Computed values

We ran r2SCAN on ZnSrNBr [R-3m] and found that its calculated band-gap energy is 1.76 eV.
We ran r2SCAN on ScSbO4 [C2/m] and found that its calculated band-gap energy is 3.62 eV.
When TiTlCsF6 [P312] is calculated with HSE06+BSE, the binding energy of the lowest Q = 0 exciton is 2.441 eV, the lowest bright exciton energy is 2.990 eV and the BSE refractive index at 589 nm is 1.738.
We ran LC-ωPBE on Cd3ZnS3Te [R3m] and found that its lowest zone-centre optic mode frequency (negative when imaginary) is 54.26 cm^-1.
We ran CHGNet 0.3.0 (machine-learned potential) on δ′-niobium nitride (+0.75% uniaxial deformation along [1-100]) and found that its lowest zone-centre optic mode frequency (negative when imaginary) is 98.00 cm^-1.
We ran HSE06 on PdBaGe3 [I4mm] (2 GPa) and found that its calculated band-gap energy is 0.00 eV.
When Sr2CN2F2 [P-3m1] is calculated with r²SCAN+D3(BJ), the E_form is -2.42 eV per atom.
We ran OFR2 on Nb2W5 [R-3m] and found that its volume is 16.2 Å³ per atom.